We ran HSE06 on Zn2Sn2AsBiSb2 (C2) and found that its energy of mixing ΔE_mix (reference states: Zn2Sn2AsSb3 and Zn2Sn2AsBi3, both in space group C2) is -1.374 meV per atom.